Within PBE, hexagonal lead tantalum selenide (PbTaSe2) (#187) is found to have a net magnetic moment μ of 0.00 μ_B/atom.
monoclinic Cu2SiS3 (#9) was studied in r2SCAN+rVV10, where its net magnetic moment μ equals 0.00 μ_B/atom.
Within HSE06, orthorhombic K3Cu3Se2S (#63) is found to have a calculated smallest direct band-gap energy E_g,dir of 2.64 eV.
monoclinic K2Si4O9 (potassium tetrasilicate) (#5) was studied in r2SCAN+rVV10, where its volumetric mass density equals 2.36 g/cm^3, its E_compound − E_competing phases equals 47 meV per atom and its E_coh equals 5.98 eV per atom. In the lab, K2Si4O9 (phase not stated) shows a density of 2.335 g/cm³.